Calculated properties

formula	symmetry	case	method	remark	result
hexagonal Ca$_2$HgCuP$_2$	P-6m2	-	DFT (LDA)	-	frequency of the lowest Γ-point optical mode (negative values denote imaginary frequencies) -129.9 cm⁻¹
rhombohedral FrBiBr$_6$	R-3	-	DFT (r2SCAN)	doubtful	hole effective mass m$_h$* harmonically averaged over directions 2.140 m_0
monoclinic CuAgB$_2$S$_2$Se$_2$	C2	-	hybrid DFT (HSE06)	-	calculated smallest direct gap 2.830 eV
MgZn6O7	R3m	-	DFT-PBEsol	-	frequency of the lowest Γ-point optical mode (negative values denote imaginary frequencies) 41.85 cm⁻¹
orthorhombic AgInTeSe	I2$_1$2$_1$2$_1$	-	DFT (r2SCAN)	-	crystal density 5.750 g/cc; mean nearest-neighbour distance 2.684 Å; unit-cell edge length a 6.288 Å; length of lattice vector b 6.400 Å; unit cell dimension c 12.32 Å; mean interatomic distance between tellurium and its 4 nearest neighbouring atoms 2.790 Å
monoclinic ordered In$_{0.25}$Ga$_{0.25}$Al$_{0.5}$Sb$_{0.5}$As$_{0.5}$	Cm	uniaxial [010] strain of +3.6%, laterally clamped	mTASK	-	calculated energy gap 1.0 eV
rhombohedral KAgF$_6$	R-3m	P = 4.5 GPa	SCAN+rVV10	-	average volume per atom 13 Å³ per atom
monoclinic TlLiCa$_3$O$_4$	Cm	-	DFT-PBEsol	-	hole effective mass m$_h$* harmonically averaged over directions 1.714 m_0; Hill shear modulus 18.85 GPa; isotropic Young's modulus in the Voigt–Reuss–Hill (VRH) scheme 51.01 GPa; isotropic Poisson ratio (VRH) 0.353; longitudinal acoustic velocity (polycrystalline average) 4.258 km/s